Calculated properties

HSE06+SOC predicts that holes in SrZrN2 [R-3m] has a S at carrier concentration 1e+18 cm⁻³ and T = 900 K of 640 μV K⁻¹, a S at carrier concentration 1e+19 cm⁻³ and T = 900 K of 459 μV K⁻¹, a S at carrier concentration 1e+20 cm⁻³ and T = 900 K of 272 μV K⁻¹ and a S at carrier concentration 1e+21 cm⁻³ and T = 900 K of 145 μV K⁻¹. HSE06+SOC gives electrons in the conduction band of orthorhombic Ga4SrO7 [Pmn21, No. 31] a S at carrier concentration 1e+18 cm⁻³ and T = 900 K of -507 μV K⁻¹, a S at carrier concentration 1e+19 cm⁻³ and T = 900 K of -311 μV K⁻¹ and a S at carrier concentration 1e+20 cm⁻³ and T = 900 K of -135 μV K⁻¹. HSE06+SOC gives hole carriers in covellite copper monosulfide a S at carrier concentration 1e+18 cm⁻³ and T = 900 K of 15 μV K⁻¹, a S at carrier concentration 1e+19 cm⁻³ and T = 900 K of 15 μV K⁻¹, a S at carrier concentration 1e+20 cm⁻³ and T = 900 K of 15 μV K⁻¹ and a S at carrier concentration 1e+21 cm⁻³ and T = 900 K of 12 μV K⁻¹. r2SCAN+SOC gives hole carriers in orthorhombic Bi2ZnCa2 [Cmc21, No. 36] (remark: The undoped crystal's own electrons and holes change the coefficient by 10 μV/K or more up to 10¹⁹ per cm³ at 300 K, up to 10²⁰ at 600 K and up to 10²⁰ at 900 K, and the second set's often at heavier doping and lower temperature too. Those values, of which some even have their sign reversed, hang on the overlap, and on giving electrons and holes the same relaxation time. r2SCAN can close a real gap. HSE06 gives these bands no gap) a S at carrier concentration 1e+18 cm⁻³ and T = 900 K of -20 μV K⁻¹, a S at carrier concentration 1e+19 cm⁻³ and T = 900 K of -13 μV K⁻¹, a S at carrier concentration 1e+20 cm⁻³ and T = 900 K of 50 μV K⁻¹ and a S at carrier concentration 1e+21 cm⁻³ and T = 900 K of 46 μV K⁻¹.